First-principles data

Task: estimate the PET-OMat-S (machine-learned potential) result for W10O29 (space group P2/m) ([001], [010] shear strain component = +3.6%).
Answer: strain energy E_s 3.779 meV/atom and shear stress 2.306 GPa

Q: What does PET-OMat-S (machine-learned potential) give for Pt2La2SiGe3 (space group Amm2) (uniaxially strained by -3% along [001])?
A: The strain energy E_s is 5.630 meV/atom and the uniaxial stress (tension positive) is -2.905 GPa.

Q: What does PET-MAD-S 1.6 (machine-learned potential) give for MoNb2HfC4 (space group C2/m) (uniaxially strained by -1.5% along [001])?
A: The strain energy E_s is 2.715 meV/atom and the uniaxial stress (tension positive) is -5.222 GPa.

Task: estimate the PET-OMAD-S (machine-learned potential) result for Al6ScMg (space group P4/mmm) (+1% equibiaxial strain in (001)).
Answer: strain energy E_s 1.391 meV/atom and mean biaxial stress (tension positive) 1.284 GPa

Q: What does LDA give for wurtzite GeC (space group P63mc) (-0.75% equibiaxial strain in (0001))?
A: The strain energy E_s is 2.288 meV/atom and the mean biaxial stress (tension positive) is -3.956 GPa.

Q: What does Stillinger-Weber (force field) give for Hg3CdS4 (space group R3m) (uniaxially strained by -2.4% along [11-20])?
A: The strain energy E_s is 3.578 meV/atom and the uniaxial stress (tension positive) is -1.899 GPa.

Task: estimate the PET-OMat-S (machine-learned potential) result for AlCuTi2 (space group Pmmm) (+1.5% equibiaxial strain in (001)).
Answer: strain energy E_s 4.388 meV/atom and mean biaxial stress (tension positive) 3.141 GPa

Task: estimate the PET-MAD-S 1.6+D3(BJ) (machine-learned potential) result for C4H10N2O4 (space group Pccn) (+2% biaxial strain in the (010) plane).
Answer: strain energy E_s 0.502 meV/atom and mean biaxial stress (tension positive) 0.456 GPa